Calculated properties

| Formula | Case | Method | Remark | Quadrupole coupling C_Q of ¹⁷O [MHz] | Field-gradient asymmetry η |
|---|---|---|---|---|---|
| low-density amorphous InGaZnO4 (4.75 g/cm³) | O atom (bonded to 2 In and 1 Ga at 1.81 to 2.22 Å), defect-free, quenched sample 8 | DFT-r2SCAN | such values missed their lab check; a learned potential made the glass; the sign means little, as η is near 1 | -5.33 | 0.94 |